Calculated properties

Within r2SCAN, $\mathrm{La_{Ba}}$ (next to 4 Cl and 2 Si) in Ba$_4$SiCl$_4$ in #12 (1 of 12 replaced) (remark: doubtful) is found to have a substitution energy of 0.35 eV. Within PBEsol, neutral $\mathrm{V_{Zn}}$ (site 1 of 5) in Cd$_2$HgZn$_5$S$_8$ in #1 (32-atom cell, μ$_i$ = μ$_i$(pure element)) is found to have a defect formation enthalpy ΔH$_f$ of 3.95 eV. Within rVV10, TaMoS$_2$Se$_2$ in #156 is found to have a near-Fermi-level density of states (DOS, window half-width ≈ 0.4 eV) of 0.370 states/eV per atom. Within r2SCAN-L, $\mathrm{Br_{S}}$ (site 1 of 3) in orthorhombic Cu$_2$ZnSiS$_4$ (1 of 16 replaced) is found to have a total spin moment m$_s$ of the cell of 1 μ_B and a max. atomic spin moment m$_s$ of 0.286 μ_B. Within r2SCAN+rVV10, Ti$_2$Ru$_3$Ni$_2$Al$_3$ in #12 is found to have a near-Fermi-level density of states (DOS, window half-width ≈ 0.2 eV) of 0.531 states/eV per atom. $\mathrm{Si_{Ga}}$ (next to 1 Au and 4 Te) in AuGaTe$_2$ in #1 (1 of 8 replaced) was studied in r2SCAN+D3(BJ), where its unit cell dimension a equals 4.348 Å, its lattice constant b equals 7.454 Å, its lattice parameter c equals 8.184 Å, its mean dopant–neighbour distance over the 5 closest atoms equals 2.720 Å and its ΔV$_{atom}$/V$_{atom}$ equals -1.411 %. Within mTASK, a 2D sheet of BiSb$_3$S$_3$Te$_3$ in #6 (2 layers thick) (remark: doubtful) is found to have an electron affinity of 3.72 eV. The (010) surface of ScInAl2N4 in C2/m (6.1 Å film) was studied in TM, where its IP equals 4.28 eV. Within PBEsol, a neutral Mo-on-Ru antisite (next to 3 Mo, 8 Ru and 1 W) in WMo3Ru12 in P-6m2 (48-atom cell, from the pure elements) is found to have a defect formation enthalpy ΔH$_f$ of 0.54 eV. Within PBEsol, neutral $\mathrm{Re_{Li}}$ in LiCa$_2$ReO$_6$ in #12 (supercell of 40 atoms) is found to have a calculated largest eigenvalue gap in the neighborhood of the Fermi level of 1.422 eV and a calculated E$_{LUMO}$ − E$_{HOMO}$ of 0.000 eV. Within r2SCAN, the (100) face of CuMoO$_4$ in #63 (thickness t = 8.4 Å) is found to have an avg. NN distance r$_{NN}$ of 1.810 Å, a film thickness (nucleus to nucleus) of 7.842 Å and a smallest interatomic separation of 1.732 Å. $\mathrm{Fe_{Pd}}$ (site 3 of 4) in HfPd$_9$Zn$_2$ in #123 (1 of 18 replaced) was studied in r2SCAN, where its near-Fermi-level density of states (DOS, window half-width ≈ 0.4 eV) equals 0.592 states/eV per atom, its spin polarization around the Fermi energy equals -11.86 %, its total spin moment m$_s$ of the cell equals 4.971 μ_B and its max. atomic spin moment m$_s$ equals 3.550 μ_B. Within r2SCAN, CsRbTl2I4 in P2/m is found to have a unit cell dimension a of 8.973 Å, a lattice constant b of 5.172 Å and a lattice parameter c of 8.984 Å. Within r2SCAN, CaMgGe$_4$O$_{10}$ in #26 is found to have an E$_{mix}$ (ref. CaGe$_2$O$_5$ and MgGe$_2$O$_5$, both Pbam) of 8.447 meV per atom. $\mathrm{Li_{Hg}}$ in HgAt$_2$ in #137 (1 of 8 replaced) was studied in HSE06+D3(BJ) (remark: doubtful: it includes the strain energy of another functional's geometry), where its substitution energy equals -0.64 eV. A (100)-oriented film of BaMgAu$_2$Zn (slab thickness of about 9 Å) was studied in HISS, where its calculated band gap equals 0.00 eV.